DFT results

PBE+D3(BJ) run on trigonal ordered GaTe0.25S0.25Se0.5 in P3m1 finished: ΔH_f = -0.5 eV per atom
PBE run on monoclinic ordered GeS0.5Te0.5(010) surface in Cm, thickness t = 6.0 Å finished: electron affinity χ = 4.2 eV
HSE06@PBE run on α-quartz SiO2(0001) surface in P3121, thickness t = 7.3 Å finished: E_vac − E_VBM = 9.9 eV [experiment: SiO2 (amorphous): ionisation energy 9.4 eV]
PBE run on triclinic Ca8P2SbAsI4 in P-1 (remark: doubtful) finished: electron effective mass = 0.49 m0
LDA run on CoSb3 in Im-3, Ni substituting for Co, 25% Ni finished: calculated E_gap (HOMO-LUMO) = 0.000 eV
HSE06@PBE run on trigonal ZnBeO2 in P3m1 finished: calculated E_g (direct) = 3.981 eV
PBE+D3(BJ) run on trigonal Zn3BeS3Se(11-20) surface in P3m1, thickness t = 9.4 Å (remark: doubtful: it includes the strain energy of another functional's geometry) finished: γ_surf = 0.5 J/m^2
PBEsol+D3(BJ) run on SrAg4PbO4 in C2, Cl substituting for O (3-fold site), 1 in 12 (remark: doubtful: it includes the strain energy of another functional's geometry) finished: ΔE_sub = 1.7 eV
PET-OMAD-S (machine-learned potential) run on cubic SnPtCdLi in F-43m finished: ΔH_f = -0.5 eV per atom
vdW-DF-C09 run on hexagonal MoSe2 in P63/mmc, Fe(Mo) defect, -3% biaxial strain in the (0001) plane, 1/8 doping finished: max. atomic spin moment m_s = 1.803 μ_B
PBEsol run on NiPtCoMn, (110)-oriented film, ~8 Å thick, indexed on the ordered crystal's axes, outermost Mn replaced by Fe finished: mean NN distance = 2.450 Å, z_max − z_min of the atomic positions = 6.395 Å, nearest-neighbour distance from a substitution site to the rest of the slab = 2.387 Å
PBEsol run on orthorhombic Zr3HfCN3 in Amm2 finished: mean density of states in a window of roughly ±0.4 eV centred on E_F = 0.280 states/eV per atom